formula, symmetry, case, method, remark, WF [eV]
SrInP (100), Pnma, slab thickness = 7.4 Å, HSE06, doubtful: this k-mesh is coarse for a metal, 3.61
TaMo2Si6, C2/m, "(100) surface, 11.8 Å film", PBEsol, -, 4.88
Gd₂CCl (112̄0), R3̄m, slab thickness = 5.5 Å, PBEsol, -, 2.86
NiAs-type nickel polonide (101̄0), -, slab thickness = 14.4 Å, HSE12s, -, 4.47
PtAuAg₂ (110), Pmm2, slab thickness = 9.2 Å, vdW-DF-cx, "doubtful: the k-mesh, or the interpolation on it, may be too coarse", 5.05
Cr₂Pt₆B (111), Fm3̄m, slab thickness = 4.6 Å, PBEsol, -, 5.50
Ti₃Te₄ (110), C2/m, slab thickness = 3.6 Å, PBEsol, -, 4.31
CuFeSb (100), P4/nmm, slab thickness = 7.7 Å, r2SCAN, -, 4.49
Rh₂AgGa₂ (100), P4/mbm, slab thickness = 7.1 Å, r2SCAN+D3(BJ)-ATM, -, 4.52
NbWMo₄ (010), Cmm2, slab thickness = 4.5 Å, PBEsol, -, 4.57
PdAuSnSb (112̄0), P3m1, slab thickness = 4.2 Å, PBEsol, -, 4.16
Ag5Al, -, "(10-10) film, about 9 Å thick ({11-20} on the underlying hexagonal axes)", HSE06, -, 4.21
TiPt₅, -, "film with its surfaces parallel to the (100) planes, approximately 10 Å thick", v2-sregTM, -, 5.16
Pt₃Sn₂ (110), Pnma, slab thickness = 8.9 Å, HSE06, -, 4.70
MnFe2Ni, P-6m2, "(11-20) surface, 4.9 Å film", r2SCAN, doubtful, 3.95
pentacopper silicide (101̄0), P6̄2m, slab thickness = 15.2 Å, vdW-DF3-opt2, -, 4.79
Ta₃W₂Mo (110), P4/mmm, slab thickness = 9.1 Å, PBEsol, -, 4.78
Ca₆NiSb₂ (101̄0), P6̄2m, slab thickness = 21.4 Å, r2SCAN, -, 2.77
BaVS3, Cmc21, "(110) surface, 11.5 Å film", PBEsol, -, 3.45
PbRu₂O₆ (101̄1), P3̄1m, slab thickness = 13.4 Å, PBEsol, -, 5.62
TaMo₃ (100), P4/nmm, slab thickness = 9.5 Å, r2SCAN, -, 3.97
Fe₂Co₂Ni (112̄0), R3m, slab thickness = 6.2 Å, HSE12s, doubtful, 3.69
Ru₃CoNi₂ (010), Cm, slab thickness = 5.2 Å, PBEsol, -, 4.70
BaPtAl₂ (112̄0), R3m, slab thickness = 10.9 Å, rev-vdW-DF2, -, 3.22
BaMg5Pt2, Immm, "(010) surface, 8.2 Å film", HSE12s, -, 3.19
Zr3PtNi2Zn3, P-62m, "(10-10) surface, 18.0 Å film", HISS, -, 3.81
NiSbTe (001), P2₁3, slab thickness = 6.3 Å, PBEsol, -, 4.57
Ni₂AuZn (100), Pmmn, slab thickness = 6.4 Å, LDA, doubtful, 5.03
Pt₂Al₃ (112̄0), P3̄m1, slab thickness = 4.2 Å, HSE06, -, 4.80
Pd₂Au₂Ag₃ (110), C2/m, slab thickness = 7.3 Å, HSE06, -, 4.76
FeCoNi (001), Pnma, slab thickness = 7.4 Å, PBEsol, -, 4.23
Ag3Te, P63/mmc, "(0001) surface, 7.1 Å film", mBEEF, -, 4.21